Simulation summary

formula; system; theory; remark; result
Sb adatom on a free-standing 1T-ZrS2 monolayer with a nearest-neighbour S divacancy across the layer, one vacancy in the top and one in the bottom face; where it lands, in a periodic sheet of 46 atoms; r2SCAN+rVV10; the spin state depends on the k-mesh; "highest filled level relative to the vacuum (on the atom's side) -5.35 eV; lowest empty level relative to the vacuum (on the atom's side) -5.19 eV"
Cu native-oxide surrogate, Cu2O(100) with 5.6 bridging OH per square nanometer; reaction MoF6 → MoF5* + F*, 1.43 nm² cell, gas at 10 Pa; transition-state theory on optB88-vdW//r2SCAN+rVV10; "r2SCAN+rVV10 missed its lab check on sticking probabilities; a spin crossing wasn't calculated; a structure isn't fully relaxed; an electron probably moves on adsorption; the adsorbed molecule is an ion; with estimated vibrations"; log10 of the rate constant of the reaction from the adsorbed state in s⁻¹ (250 °C) 3.0
Σ29 (520)[001] symmetric tilt grain boundary in CsCl-type RuAl; -; r2SCAN + Landauer transport; "this method missed its lab check on pure metals' clean boundaries; a lower structure may exist"; "specific resistance of one spin channel alone (spin up) 4.77 fΩ m²; specific resistance of one spin channel alone (spin down) 4.76 fΩ m²"
three-Ga-backed N dangling-bond trap near the Si₃N₄-on-GaN(1-100) interface; 1.0 Å into the GaN from interface 2, total charge 0, reaction: N• + H2 → N-H + H; r2SCAN; "one path at one site in one model; the start was held apart, and is no minimum; a doubtful saddle; no saddle lies above both ends; more than one step, with one saddle converged; only H's modes are counted; not checked against measurements"; "zero-point correction to the forward barrier (with hydrogen) 0.000 eV; zero-point correction to the forward barrier (with deuterium) 0.000 eV; zero-point correction to the reverse barrier (with hydrogen) 0.055 eV; zero-point correction to the reverse barrier (with deuterium) 0.039 eV; zero-point correction to the reaction energy (with hydrogen) -0.055 eV; zero-point correction to the reaction energy (with deuterium) -0.039 eV"
Ti(NMe2)4 adsorbed on Ru(0001), with a quarter layer of O in hcp hollows (2×2); coverage 0.99 per nm², intact; r2SCAN+rVV10; -; "deformation energy of the surface 0.70 eV; deformation energy of the adsorbate 2.06 eV; interaction energy of the deformed adsorbate and surface -5.31 eV; nonlocal dispersion term of the adsorption energy -1.41 eV"
Ga-substituted wurtzite Al0.83Sc0.17N (50% cation-site substitution); stress-free, one quasi-random Ga24Al16Sc8N48 cell; r2SCAN+rVV10; -; "mean Born effective charge of N (perpendicular to c) -2.69 e; mean Born effective charge of N (along c) -2.83 e"
polar orthorhombic (Pca21) HfO2 with Gd on 12.5% of the cation sites and compensating vacancies on 3.12% of the O sites; (001) film at 0% biaxial strain, one quasi-random Hf28Gd4O62 cell; PBEsol; not checked against measurements; "mean static permittivity (at fixed strain) 23.4; static permittivity normal to the film (at fixed strain) 25.8; mean optical permittivity 5.00; static permittivity along the long axis a (at fixed strain) 20.5; static permittivity along b (at fixed strain) 24.0; static permittivity along the polar axis c (at fixed strain) 25.8"
amorphous In-Ga-Zn-O (In:Ga:Zn = 3:1:1); "O atom (bonded to 3 In and 1 Zn; 3.68 Å from the defect) at an O vacancy (charge +2; the missing O was bonded to 2 In and 2 Zn; nearest metals Zn at 2.2 Å, In at 2.4 Å, In at 2.5 Å, Zn at 2.7 Å and Ga at 3.4 Å)"; r2SCAN; "such values missed their lab check; a learned potential made the glass"; "quadrupole coupling C_Q of ¹⁷O -3.10 MHz; field-gradient asymmetry η 0.65"